Computed values

Within r2SCAN+rVV10, the reaction HfCl4 → HfCl3* + Cl* at a full inhibitor layer of FC6H4NH2 (bound by FC6H4NH2 + OH* → C6H5NF* + H2O; 3.3 per nm²) on amorphous HfO₂ film surface with an areal OH density of 6.7/nm² (lateral cell area: 1.19 nm²) (remark: not checked against measurements; one patch of a glass that a learned potential made) is found to have an energy change of reaction from isolated reactants to adsorbed products of -1.82 eV.
Within ωB97M-V//r2SCAN+rVV10, the reaction O-[C4H11Si]* + MoO2Cl2 → O-MoOCl2(O[C4H11Si])* at a full inhibitor layer of butylsilane (bound by SiH3(nBu) + H* → SiC4H11* + H2; 2.7 per nm²), less one molecule per cell, on amorphous Al₂O₃ film surface with an areal OH density of 7.2/nm² (lateral cell area: 1.11 nm²) (remark: not checked against measurements; one patch of a glass that a learned potential made; the slab has a lower form) is found to have an energy change of reaction from isolated reactants to adsorbed products of -1.13 eV.
Within HSE06-D3(BJ)//r2SCAN+rVV10, the reaction Mo(CO)5* + H2 → Mo(CO)4(H2)* + CO on methylated amorphous SiO2 (a model of SiOCH), with 2.8 Si-CH3 and 1.4 OH per nm², carrying the product of Mo(CO)6 → Mo(CO)5* + CO (lateral cell area: 1.45 nm²) (remark: not checked against measurements; one patch of a glass that a learned potential made; the slab may have a lower form) is found to have an energy change of reaction from isolated reactants to adsorbed products of 0.87 eV, an overall energy change of reaction from isolated reactants to isolated products of 1.12 eV and a ΔE_des (gaseous product) of 0.24 eV.
Within rev-vdW-DF2//r2SCAN+rVV10, the reaction MoO2Cl2 → MoOCl2* + O* at a full inhibitor layer of butanethiol (bound by BuSH → C4H9S* + ½ H2; 7.0 per nm²), less one molecule per cell, on clean Rh(111) (lateral cell area: 0.99 nm²) (remark: not checked against measurements; its electronic state is in doubt; r2SCAN+rVV10's magnetism here may be an artefact; the reference layer relaxed to a lower form) is found to have an energy change of reaction from isolated reactants to adsorbed products of 0.99 eV.
The reaction Ru(tmm)(CO)3 → Ru(tmm)(CO)2* + CO* (Ru(tmm)(CO)3 = tricarbonyl(trimethylenemethane)ruthenium) at a full inhibitor layer of diethyl sulfide (bound by Et2S → C2H5S* + C2H5*; 2.2 per nm²) on bare TiN(100) slab (lateral cell area: 1.78 nm²) was studied in rev-vdW-DF2//r2SCAN+rVV10 (remark: not checked against measurements; other bonds change too), where its energy change of reaction from isolated reactants to adsorbed products equals 0.19 eV.
The reaction Ru(tmm)(CO)3 → Ru(tmm)(CO)2* + CO* (Ru(tmm)(CO)3 = tricarbonyl(trimethylenemethane)ruthenium) on bare W-terminated (0001) WC (lateral cell area: 0.88 nm²) was studied in optB88-vdW//r2SCAN+rVV10 (remark: not checked against measurements), where its energy change of reaction from isolated reactants to adsorbed products equals -5.32 eV.
Within r2SCAN+rVV10, the reaction [O]* + MoO2Cl2 → Cl* + [O]MoO2Cl* at a full inhibitor layer of butanoic acid (bound by nPrCOOH → C4H7O* + O* + ½ H2; 3.9 per nm²) on bare Mo(110) (1.54 nm² cell) (remark: not checked against measurements; what leaves is a radical) is found to have an overall energy change of reaction from isolated reactants to isolated products of 3.26 eV.
The reaction C7H18NSi* + H2 → SiMe3(NEt2) + H* at a full inhibitor layer of (diethylamino)trimethylsilane (bound by SiMe3(NEt2) → SiC7H18N* + ½ H2; 1.9 per nm²) on bare Ru(0001) (1.57 nm² cell) was studied in RPBE//r2SCAN+rVV10 (remark: r2SCAN+rVV10 missed its lab check on layers' densities and losses), where its energy change of reaction from isolated reactants to adsorbed products equals -0.60 eV.
The reaction MoCl5 → MoCl4* + Cl* at a full inhibitor layer of pyridine (bound by pyridine → C5H4N* + ½ H2; 5.2 per nm²), less one molecule per cell, on distorted bare cubic TaN(100) surface (lateral cell area: 1.54 nm²) was studied in optB88-vdW//r2SCAN+rVV10 (remark: not checked against measurements; its electronic state is in doubt; the ideal slab's distortion is peculiar to this cell), where its energy change of reaction from isolated reactants to adsorbed products equals -2.55 eV.
The reaction MoOCl4 → MoOCl3* + Cl* on Ge(100)-(2×1), with one H on each dimer atom (1.28 nm² cell) was studied in r2SCAN+rVV10 (remark: not checked against measurements), where its energy change of reaction from isolated reactants to adsorbed products equals -0.12 eV.
The reaction O-H* + Hf(MeCp)2Me(OMe) → O-Hf(MeCp)2(OMe)* + CH4 (Hf(MeCp)2Me(OMe) = methoxo(methyl)bis(methylcyclopentadienyl)hafnium) on 4H-SiC(0001) with each outermost Si atom capped by a single OH (lateral cell area: 0.98 nm²) was studied in HSE06-D3(BJ)//r2SCAN+rVV10 (remark: not checked against measurements; on the hexagonally stacked one of this polytype's two terraces), where its energy change of reaction from isolated reactants to adsorbed products equals -1.26 eV, its overall energy change of reaction from isolated reactants to isolated products equals -1.05 eV, its energy of the separated products relative to the separated reactants, with surface annealing equals -1.63 eV and its ΔE_des (gaseous product) equals 0.21 eV.
Within r2SCAN+rVV10, the reaction C4H3S* + H2O → thiophene + OH* at a full inhibitor layer of thiophene (bound by thiophene → C4H3S* + ½ H2; 4.7 per nm²) on clean Cu(111) (lateral cell area: 1.48 nm²) (remark: this method missed its lab check on layers' densities and losses; the reference surface relaxed to a lower form; the surface rearranged as it relaxed) is found to have an energy change of reaction from isolated reactants to adsorbed products of -0.78 eV, an overall energy change of reaction from isolated reactants to isolated products of -0.14 eV and a ΔE_des (gaseous product) of 0.64 eV.
Within HSE06-D3(BJ)//r2SCAN+rVV10, the reaction Ge-H* + GeCl4 → Ge-Cl* + GeHCl3 on hydrogen-passivated Si₀.₅Ge₀.₅(100)-(2×1) surface with a single H on every dimer atom (lateral cell area: 1.22 nm²) (remark: not checked against measurements; one random arrangement of the alloy) is found to have an energy change of reaction from isolated reactants to adsorbed products of -0.72 eV, an overall energy change of reaction from isolated reactants to isolated products of -0.30 eV and a ΔE_des (gaseous product) of 0.42 eV.
The reaction [C4H9S]* + WOCl4 → Cl* + [C4H9S]WOCl3 at a full inhibitor layer of butanethiol (bound by BuSH → C4H9S* + ½ H2; 6.1 per nm²) on clean W(110) (lateral cell area: 1.48 nm²) was studied in rev-vdW-DF2//r2SCAN+rVV10 (remark: not checked against measurements), where its energy change of reaction from isolated reactants to adsorbed products equals 0.77 eV and its overall energy change of reaction from isolated reactants to isolated products equals 1.27 eV.
The reaction MoOF3* + H2 → MoHF3(OH)* on a-WO₃:OH (4.1 nm⁻², W native-oxide model) after MoOF₄ chemisorption, O-H* + MoOF₄ → O-MoOF₃* + HF (lateral cell area: 1.46 nm²) was studied in ωB97M-V//r2SCAN+rVV10 (remark: not checked against measurements; one patch of a glass that a learned potential made; the precursor's own reaction is doubtful), where its reaction energy to the adsorbed products relative to the separated reactants (annealed surface) equals 0.84 eV.
The reaction Ru(dmbd)(CO)2* + H2 → RuH(dmbd)(CO)2* + H* (with that H on an atom that held the fragment) on amorphous MoO3 with 4.1 OH per nm² (a model of molybdenum's native oxide), carrying the product of Ru(dmbd)(CO)3 → Ru(dmbd)(CO)2* + CO (1.46 nm² cell) was studied in r2SCAN+rVV10 (remark: not checked against measurements; a structure isn't fully relaxed; its electronic state is in doubt; one patch of a glass that a learned potential made; the precursor's own reaction is doubtful; the reference surface relaxed to a lower form), where its energy change of reaction from isolated reactants to adsorbed products equals -0.88 eV.